Calculated properties

1. m-zirconia, O-site C, 3-fold Zr-coordinated O site, mean distance 2.09 Å, total magnetic moment 1 μB for q = +5 and 0 μB for q = +4, metastable configuration for q = +5: r2SCAN (remark: it has rearranged away from the named sites; one charge is never the lowest (negative U); the host also self-traps holes; such energies were too low in their lab check) vertical excitation energy from the VBM to the defect level, initial charge state +5 2.29 eV